DFT results

Crystal  System  Method  d_min(N–Ru), adsorbate N to surface Ru [Å]  Length of the N–H bond in the adsorbed state [Å]
NH₂ adsorbed on Ru(0001) already carrying 5.9 N adatoms per square nanometre  lateral cell area: 1.02 nm²  rev-vdW-DF2  2.09  1.02